DFT results

TiSi2C3 (space group P3m1, trigonal); HSE; calculated largest energy gap near the Fermi level: 1.943 eV; calculated energy gap between occupied and unoccupied states: 1.943 eV
RbKAg2Te2 (space group P-3m1, trigonal), Mn_Ag, 1 out of 8; HSE (remark: doubtful: the moment doesn't fit the electron count, so bands are partly filled on this k-mesh); calculated largest energy gap near the Fermi level: 0.955 eV; calculated energy gap between occupied and unoccupied states: 0.000 eV; total magnetic moment per cell: 4.251 Bohr magnetons; largest atomic spin magnetic moment: 4.075 Bohr magnetons
Li2Mg2BiAs (space group P-4m2, tetragonal), Sn_Bi, Sn doping level: 25%; EV93; calculated largest energy gap near the Fermi level: 0.463 eV; calculated energy gap between occupied and unoccupied states: 0.000 eV
PbSnS2 (space group R-3m, rhombohedral), neutral V_Sn, 32 atoms per supercell; HSE; calculated largest energy gap near the Fermi level: 0.490 eV; calculated energy gap between occupied and unoccupied states: 0.490 eV [experimental value: undoped PbSnS2 (Pnma): optical gap 1.05 eV]